First-principles data

## gaseous WO2(OH)2⁻, doublet, anion of: dihydroxodioxotungsten
ωB97X-D3(BJ) results
lowest net Hirshfeld spin on a coordinated OH group: 0.06
highest net Hirshfeld spin carried by any one hydroxo (OH) group: 0.07

## gaseous GeCl(OH)3⁻, doublet, anion of: chlorotrihydroxygermane
ωB97X-D3(BJ) results
lowest net Hirshfeld spin on a coordinated OH group: 0.06
highest net Hirshfeld spin carried by any one hydroxo (OH) group: 0.13

## gaseous SnO(OH)2⁻, doublet, anion of: dihydroxooxotin
ωB97X-D3(BJ) results
lowest net Hirshfeld spin on a coordinated OH group: 0.05
highest net Hirshfeld spin carried by any one hydroxo (OH) group: 0.08

## gaseous TiCl(OH)3⁻, doublet, anion of: chlorotrihydroxotitanium
ωB97X-D3(BJ) results
lowest net Hirshfeld spin on a coordinated OH group: 0.01
highest net Hirshfeld spin carried by any one hydroxo (OH) group: 0.04